Q: What does MACE-MPA-0 (machine-learned potential) give for Ni$_4$Sr$_4$Sb$_3$AsN$_2$ (P1)?
A: The polycrystalline transverse sound velocity is 1.811 km/s and the θ$_D$ from elastic constants is 218.4 K.

Q: What does optB88-vdW give for Hf$_\text{Sc}$ in In$_4$Sc$_4$Y$_5$ (P$\bar{1}$) (1 in 8) (remark: doubtful: it includes the strain energy of another functional's geometry)?
A: The substitutional energy is 0.5 eV.

Task: estimate the r²SCAN+D3(BJ)-ATM result for the (100) surface of AlB$_2$N$_2$P (I$\bar{4}$m2) (8.9 Å film).
Answer: E$_{vac}$ − E$_{CBM}$ 3.7 eV

Q: What does DFT (r2SCAN) give for In$_2$AlCu$_3$Y$_3$ (Amm2)?
A: The enthalpy of formation is -0.5 eV atom⁻¹.

Q: What does r²SCAN+SOC give for the (001) surface of GaRh$_6$Sc$_5$ (Immm) (20.0 Å film)?
A: The vacuum work function is 4.0 eV.

Q: What does BEEF-vdW give for Zn$_\text{Al}$ (site 4 of 6) in Al$_6$AgNiRu$_2$ (C2) (1 in 18) (remark: doubtful: it includes the strain energy of another functional's geometry)?
A: The substitutional energy is 0.7 eV.

Task: estimate the MACE-MPA-0 (machine-learned potential) result for Mn$_\text{Zn}$ in chalcopyrite zinc tin diarsenide (1 in 8).
Answer: substitutional energy 0.8 eV

Task: estimate the hybrid DFT (HSE06) result for GaSiO$_3$ (P$\bar{3}$1m).
Answer: enthalpy of formation -2.2 eV atom⁻¹

Task: estimate the DFT (LDA) result for the (11$\bar{2}$0) surface of SnCd$_2$Pb$_2$Se$_5$ (R$\bar{3}$m) (8.4 Å film) (remark: doubtful: it includes the strain energy of another functional's geometry).
Answer: E$_{surf}$ 0.5 J/m^2

Task: estimate the DFT-PBEsol result for Al$_2$Pt$_2$Co$_2$NbTi (C222).
Answer: mean density of states in a window of roughly ±0.4 eV centred on E$_F$ 0.678 states/eV per atom, near-E$_F$ spin polarization 22.63 %, Voigt–Reuss–Hill shear modulus 56.76 GPa, VRH-averaged elastic modulus E 155.8 GPa, Γ-point frequency of the computational cell's topmost phonon branch 375.4 cm^-1 and max. atomic spin moment m$_s$ 0.452 μB

Task: estimate the SCAN result for neutral Va$_\text{Al}$ (next to 4 Sb) in Al$_3$InP$_2$Sb$_2$ (P3m1) (32-atom cell, from the pure elements) (remark: doubtful: it includes the strain energy of another functional's geometry).
Answer: formation enthalpy 2.4 eV

Task: estimate the DFT (r2SCAN) result for MoW$_3$Si$_8$ (Cmmm).
Answer: lattice parameter a 6.426 angstrom, lattice constant b 15.61 angstrom and lattice constant c 3.211 angstrom

Q: What does hybrid DFT (HSE06) give for neutral Li$_\text{i}$ in Al$_2$GaIn$_2$As$_5$ (Imm2) (30-atom cell, from the pure elements) (remark: doubtful: it includes the strain energy of another functional's geometry)?
A: The formation enthalpy is 0.6 eV.

Task: estimate the N12 result for an ultrathin sheet of Ga$_6$Te$_4$SeS (Cm) (2 layers).
Answer: effective mass of electrons 0.31 m_e

Q: What does mBEEF give for the (10$\bar{1}$0) surface of RhBa$_2$ (P$\bar{3}$m1) (15.4 Å film)?
A: The vacuum work function is 1.9 eV.

Task: estimate the rVV10 result for an ultrathin sheet of AlPSe$_3$ (R3) (1 layer) (remark: doubtful).
Answer: ionization potential (IP) 4.9 eV